Simulation summary

compound, symmetry, system, functional, remark, result
Pt₄S₄Se₃Te, P3m1, -, vdW-DF3-opt1, -, density of states within about 0.4 eV of the Fermi level 0.215 states/eV per atom
Ca2Cu7Al3, P2/m, -, r2SCAN, -, density of states within about 0.4 eV of the Fermi level 0.414 states/eV per atom
D0c AlPt₃, -, "Pb_Al, 1 of 8 replaced", r2SCAN, -, density of states within about 0.4 eV of the Fermi level 0.507 states/eV per atom
ytterbium nickel borocarbide, I4/mmm, "Fe_Ni, dopant: Fe, 10%", HSEsol, -, density of states within about 0.4 eV of the Fermi level 0.291 states/eV per atom
Si8Ge5Sn3, Cm, -, PBEsol, doubtful: it relaxed to a cell whose proportions differ from the given one's by over 8%, density of states within about 0.4 eV of the Fermi level 0.126 states/eV per atom
BiAuOS, Cmme, "Si_Bi, 1 of 8 replaced", r2SCAN, -, density of states within about 0.4 eV of the Fermi level 0.108 states/eV per atom
calcium yttrium oxide CaYO₄, Cm, -, r²SCAN+SOC, -, density of states within about 0.4 eV of the Fermi level 0.838 states/eV per atom
HfPdAgAl intermetallic, F4̄3m, "Sn_Al, 1 of 8 replaced", r²SCAN+SOC, -, density of states within about 0.4 eV of the Fermi level 0.345 states/eV per atom
Ba2MgBiO6, Fm-3m, "Cd substituting for Mg, 1 in 4", optB88-vdW, -, density of states within about 0.4 eV of the Fermi level 0.774 states/eV per atom
TiCu₂Al intermetallic, Fm3̄m, "Re_Cu, dopant: Re, 12.5%", r2SCAN, -, density of states within about 0.4 eV of the Fermi level 0.448 states/eV per atom
ordered Hf₁.₅Ti₁.₅Al, Pmmm, "Sn_Al, 1 of 8 replaced", MVS, -, density of states within about 0.4 eV of the Fermi level 1.017 states/eV per atom
CsCl-type nickel monoaluminide, -, -, vdW-DF, -, density of states within about 0.4 eV of the Fermi level 0.439 states/eV per atom
Au7AgIn2Sn2, C2/m, -, r²SCAN+SOC, -, density of states within about 0.4 eV of the Fermi level 0.352 states/eV per atom
HfZn₈ intermetallic, I4/mmm, "Cᵢ×, 27-atom supercell", SOGGA, -, density of states within about 0.4 eV of the Fermi level 0.322 states/eV per atom
Ba₂AuAg₃Sn₄ intermetallic, C222, "K_Ba, 1 of 6 replaced", rev-vdW-DF2, -, density of states within about 0.4 eV of the Fermi level 0.466 states/eV per atom
SnSi3, P3m1, -, TM, -, density of states within about 0.4 eV of the Fermi level 0.087 states/eV per atom
Ba₄SbS₂, P2₁/m, "Hᵢ×, 28-atom supercell", HISS, -, density of states within about 0.4 eV of the Fermi level 0.403 states/eV per atom
Fe₂PtNi intermetallic, I4/mmm, "V_Pt×, 32-atom supercell", PBEsol, -, density of states within about 0.4 eV of the Fermi level 0.888 states/eV per atom; spin polarisation near the Fermi level -30.15 %; largest spin moment on one atom 2.759 μB
lanthanum cobalt telluride La₆CoTe₂, P31m, "V_La× (14-fold site), 27-atom supercell", r2SCAN, -, density of states within about 0.4 eV of the Fermi level 1.034 states/eV per atom
Sn₄VS₃Se₇, P3m1, -, r²SCAN+D3(BJ), -, density of states within about 0.4 eV of the Fermi level 0.215 states/eV per atom; spin polarisation near the Fermi level 65.03 %; largest spin moment on one atom 1.675 μB
W₃TaS₂Se₆, Pm, -, r²SCAN+D3(BJ), -, density of states within about 0.4 eV of the Fermi level 0.244 states/eV per atom
Sc₂K₂As₂O, I4/mmm, "Ba_K, 1 of 10 replaced", PBEsol, -, density of states within about 0.4 eV of the Fermi level 0.108 states/eV per atom
Ti₃TaRu₄ intermetallic, P4/mmm, "V_Ta×, 32-atom supercell", r2SCAN, -, density of states within about 0.4 eV of the Fermi level 0.258 states/eV per atom
Y₄Bi₃ intermetallic, I4̄3d, "Sb_Bi, 1 of 12 replaced", HSE03, -, density of states within about 0.4 eV of the Fermi level 0.881 states/eV per atom
strontium palladium gallium silicide SrPd₂GaSi, P4/nmm, "In_Si, 1 of 8 replaced", HSE06, -, density of states within about 0.4 eV of the Fermi level 0.435 states/eV per atom
Sc6BSe5, C2/m, "S substituting for Se (site 3 of 3), 1 in 15", r²SCAN+rVV10, -, density of states within about 0.4 eV of the Fermi level 0.419 states/eV per atom
PdSn₂ intermetallic, Fm3̄m, "Pd_Sn×, 24-atom supercell", vdW-DF3-opt1, doubtful, density of states within about 0.4 eV of the Fermi level 0.453 states/eV per atom
copper nickel tin antimonide CuNi₃Sn₂Sb, Cm, -, vdW-DF2, -, density of states within about 0.4 eV of the Fermi level 0.456 states/eV per atom
rocksalt zirconium nitride, Fm3̄m, "substitutional vanadium impurity at the Zr site, dopant: V, 12.5%", WC, -, density of states within about 0.4 eV of the Fermi level 0.336 states/eV per atom; spin polarisation near the Fermi level -0.59 %; net spin moment of the cell 1.308 μB; largest spin moment on one atom 1.375 μB
Si5C, P-4m2, "S substituting for C, 1 in 8", GFN1-xTB (tight binding), -, density of states within about 0.4 eV of the Fermi level 0.242 states/eV per atom
gadolinium cobalt carbide GdCoC, P4₂/mmc, "Y_Gd, dopant: Y, 25%", MVS, -, density of states within about 0.4 eV of the Fermi level 0.533 states/eV per atom; spin polarisation near the Fermi level -36.55 %; net spin moment of the cell 24.64 μB; largest spin moment on one atom 6.743 μB
Sr2Pt4Ga3Sb, P-4m2, "neutral Sb-on-Ga antisite (4-fold site), 30-atom cell", r²SCAN+rVV10, -, density of states within about 0.4 eV of the Fermi level 0.380 states/eV per atom